- Y3Ru2Cu (P4/mmm): r²SCAN G 41.8 GPa, modulus of elasticity 110 GPa, Poisson's ratio 0.31, crystal density 7.36 g/cm3, hydrostatic bulk modulus 96.6 GPa, elastic anisotropy (universal index) 0.36